Compound, Space group, Case, Theory, Remark, Result
AlB₃N₃P, #25, -, PBE+D3(BJ), -, "lowest optical phonon frequency at Γ (imaginary shown as negative) 53.39 cm^-1; orientationally averaged electronic relative permittivity εr,∞ 6.715; directionally averaged long-wavelength refractive index 2.591"
YbSi, #63, +1.6% uniaxial strain along [100], r²SCAN, -, lowest optical phonon frequency at Γ (imaginary shown as negative) 83.08 cm^-1
ordered Si₀.₅Ge₀.₂₅Sn₀.₂₅, #115, -, GFN1-xTB (tight binding), -, lowest optical phonon frequency at Γ (imaginary shown as negative) 40.32 cm^-1
Ca₃GeO, #221, on the lattice of Ca3PbO, PBEsol, doubtful, lowest optical phonon frequency at Γ (imaginary shown as negative) 78.75 cm^-1
CaPb₃I₈, -, 2D sheet, PET-MAD-S 1.6 (machine-learned potential), -, lowest optical phonon frequency at Γ (imaginary shown as negative) 26.27 cm^-1
GeSi₂, #119, "+1% biaxial strain in the (001) plane, other dimensions held", PBEsol, -, lowest optical phonon frequency at Γ (imaginary shown as negative) 94.90 cm^-1
NaLi₂Bi₃S₆, #12, -, r²SCAN, -, "lowest optical phonon frequency at Γ (imaginary shown as negative) 15.30 cm^-1; orientationally averaged electronic relative permittivity εr,∞ 8.257; directionally averaged long-wavelength refractive index 2.874"
Sc3FeBC3, Cm, -, SevenNet-0 (machine-learned potential), -, lowest optical phonon frequency at Γ (imaginary shown as negative) 150.6 cm^-1
K₂PtC₂, #164, "+3% uniaxial strain along [11-20], other dimensions held", PBE, -, lowest optical phonon frequency at Γ (imaginary shown as negative) 48.63 cm^-1
GeZrO4, Pc, -, MACE-MPA-0 (machine-learned potential), -, lowest optical phonon frequency at Γ (imaginary shown as negative) 89.05 cm^-1
HfO₂, #137, -, vdW-DF-cx, -, lowest optical phonon frequency at Γ (imaginary shown as negative) 86.67 cm^-1
Ca2OsH6, Fm-3m, -, PBE, -, lowest optical phonon frequency at Γ (imaginary shown as negative) 163.6 cm^-1